| Compound | Space group | Theory | G-modulus [GPa] | Elastic modulus (E) [GPa] |
|---|---|---|---|---|
| MnZr2N3 | No. 71 | r2SCAN | 141 | 356 |
| LiHf2PTe2 | No. 164 | r2SCAN | 39.8 | 98.3 |
| Th2CdAl3 | P6/mmm | r2SCAN | 43 | 109 |
| TiVCoB2 | Cmmm | r2SCAN | 185 | 440 |